Simulation summary

Crystal; Symmetry; System; Theory; Remark; Result
wurtzite aluminium nitride; #186; Ga_{Al}-H_{i}, charge 0, spin 1/2, about Cs symmetry, nucleus: Ga with 4 N at 1.94 to 1.95 Å, part of the defect, 2.46 Å from the atom with the most spin; DD-PBE0 on HSE06 geometries; this charge is never the stable one; integrated spin magnetization in the atom's Voronoi volume 0.000 electrons
hexagonal lanthanum(III) oxide; #164; Y_{La} defect, charge -1, spin 1/2, about Cs symmetry, nucleus: Y with 7 O at 2.22 to 2.95 Å, part of the defect, 5.22 Å from the atom with the most spin; HSE06; the defect's images may have set the spin's place; "integrated spin magnetization in the atom's Voronoi volume 0.062 electrons; net s-electron spin within the atom's projector augmented-wave sphere 0.001 electrons; p-orbital spin population in the atom's PAW sphere 0.006 electrons; d-projected spin magnetization within the atom's PAW sphere 0.042 electrons; f-orbital spin population in the atom's PAW sphere 0.002 electrons"
cubic diamond (carbon); -; Al_{C}-V_{C}, charge 0, spin 1/2, about Cs symmetry, nucleus: C with 3 C at 1.51 to 1.52 Å and 1 Al at 2.06 Å, with the most spin; r2SCAN on HSE06 geometries; -; integrated spin magnetization in the atom's Voronoi volume 0.269 electrons
elemental silicon-I; -; Au_{Si}-Te_{Si}, charge 0, spin 1/2, about Cs symmetry, nucleus: Au with 3 Si at 2.35 to 2.38 Å and 1 Te at 2.75 Å, part of the defect and with the most spin; PBEsol on HSE06 geometries; -; integrated spin magnetization in the atom's Voronoi volume 0.161 electrons
diamond-cubic Ge; Fd-3m; Co on Ge's site, at the measured lattice, charge 0, spin 1/2, about C3v symmetry, nucleus: Ge with 4 Ge at 2.44 to 2.45 Å, 6.17 Å from the atom with the most spin, mean of 3 alike; DD-PBE0 on HSE06 geometries; may be spin-contaminated; integrated spin magnetization in the atom's Voronoi volume 0.012 electrons
α-quartz silicon dioxide; -; Al_{Si}-Hf_{Si}, charge 0, spin 1/2, about C1 symmetry, nucleus: Si with 4 O at 1.60 to 1.62 Å, 5.46 Å from the atom with the most spin; HSE06; HSE06, which gave the structure, may spread the hole too far; integrated spin magnetization in the atom's Voronoi volume 0.000 electrons
zinc-blende GaP; F-43m; Cu on Ga's site, charge -1, spin 1/2, about C1 symmetry, nucleus: Ga with 4 P at 2.36 to 2.38 Å, 3.75 Å from the atom with the most spin, mean of 2 alike; PBEsol on HSE06 geometries; -; integrated spin magnetization in the atom's Voronoi volume 0.017 electrons
ordered Hf0.5Zr0.5O2; #7; W_{Hf} defect, polar orthorhombic phase, Hf and Zr in alternate (001) planes, charge -2, spin 1, about C1 symmetry, nucleus: Zr with 7 O at 2.06 to 2.33 Å and 1 W at 2.87 Å, 2.87 Å from the atom with the most spin; DD-PBE0 on HSE06 geometries; this charge is never the stable one; integrated spin magnetization in the atom's Voronoi volume -0.087 electrons
cassiterite (stannic oxide); -; F_{O}-In_{Sn}, charge +1, spin 1/2, about Cs symmetry, nucleus: Sn with 6 O at 2.01 to 2.18 Å, 2.18 Å from the atom with the most spin; HSE06; -; "integrated spin magnetization in the atom's Voronoi volume -0.006 electrons; net s-electron spin within the atom's projector augmented-wave sphere -0.003 electrons; p-orbital spin population in the atom's PAW sphere -0.006 electrons; d-projected spin magnetization within the atom's PAW sphere -0.003 electrons; f-orbital spin population in the atom's PAW sphere 0.001 electrons"
zinc-blende SiGe; F-43m; Ag on Si's site, an ordered alloy, charge 0, spin 1/2, about Cs symmetry, nucleus: Ag with 4 Ge at 2.47 to 2.54 Å, part of the defect, 2.53 Å from the atom with the most spin; PBEsol on HSE06 geometries; "not the lowest state that a search found; not HSE06's ground state; may be spin-contaminated; sensitive to the k-mesh"; integrated spin magnetization in the atom's Voronoi volume 0.114 electrons
4H-carborundum; #186; Cl_{C}-Si_{C}, 4H polytype, charge +2, spin 1/2, on the hexagonal site of C and the quasi-cubic site of C, about Cs symmetry, nucleus: Si with 4 C at 1.88 to 1.92 Å and 1 Si at 2.62 Å, 2.62 Å from the atom with the most spin; r2SCAN on HSE06 geometries; -; integrated spin magnetization in the atom's Voronoi volume 0.055 electrons
monoclinic HfO2; P21/c; W on Hf's site next to interstitial O, charge +1, spin 1/2, about C1 symmetry, nucleus: W with 7 O at 1.87 to 2.29 Å, part of the defect, 3.72 Å from the atom with the most spin; DD-PBE0 on HSE06 geometries; this charge is never the stable one; integrated spin magnetization in the atom's Voronoi volume 0.000 electrons
argutite (germanium oxide); -; As_{Ge} defect, charge 0, spin 1/2, about D2h symmetry, nucleus: Ge with 6 O at 1.87 to 1.92 Å, 2.9 Å from the atom with the most spin, mean of 2 alike; r2SCAN on HSE06 geometries; this charge is never the stable one; integrated spin magnetization in the atom's Voronoi volume 0.007 electrons
zinc-blende GaAs; F-43m; O on As's site next to Se on As's site, charge +1, spin 1/2, about Cs symmetry, nucleus: Se with 4 Ga at 2.54 to 2.58 Å, part of the defect, 2.58 Å from the atom with the most spin; DD-PBE0 on HSE06 geometries; this charge is never the stable one; integrated spin magnetization in the atom's Voronoi volume 0.052 electrons
monoclinic ZrO2; P21/c; N on O's site next to N on O's site, charge -1, spin 1/2, on the O site with 4 Zr at a mean 2.21 Å and the O site with 4 Zr at a mean 2.21 Å, about Ci symmetry, nucleus: Zr with 5 O at 2.07 to 2.30 Å and 2 N at 2.12 to 2.26 Å, 2.12 Å from the atom with the most spin, mean of 2 alike; PBEsol on HSE06 geometries; this charge is never the stable one; integrated spin magnetization in the atom's Voronoi volume 0.007 electrons
rock-salt magnesia; -; Pt_{Mg} defect, charge +1, spin 1/2, about D4h symmetry, nucleus: Pt with 6 O at 2.06 to 2.26 Å, part of the defect and with the most spin; r2SCAN on HSE06 geometries; -; integrated spin magnetization in the atom's Voronoi volume 0.599 electrons